Calculated properties

When zirconium nitride (Zr<sub>2</sub>N) (I4<sub>1</sub>/amd) is calculated with PET-OMat-S (machine-learned potential), the volume is 16.5 Å³ per atom.
When Ba<sub>6</sub>PdAg<sub>5</sub> intermetallic (Cmmm) is calculated with MACE-MPA-0 (machine-learned potential), the volume is 34.3 Å³ per atom.
When yttrium indium selenide (YInSe<sub>3</sub>) (P3m1) is calculated with rVV10, the volume is 29.6 Å³ per atom.
We ran PET-OMat-S (machine-learned potential) on CsIBr<sub>2</sub> (cesium dibromoiodate(I)) (R-3m) and found that its volume is 44.2 Å³ per atom.
When beryllium mercury sulfide (BeHgS<sub>2</sub>) (Pmn2<sub>1</sub>) is calculated with sX-LDA, the volume is 18.7 Å³ per atom.
We ran MACE-MPA-0 (machine-learned potential) on Cd2Sc3Ag (P4/mmm) and found that its volume is 21.7 Å³ per atom.
We ran PET-OMat-S (machine-learned potential) on CuAgCdSnSe<sub>4</sub> (C2) and found that its volume is 27.0 Å³ per atom.
We ran r²SCAN+rVV10 on sodium cobalt nickel oxide (NaCoNi<sub>2</sub>O<sub>6</sub>) (C2/m) and found that its volume is 11.0 Å³ per atom.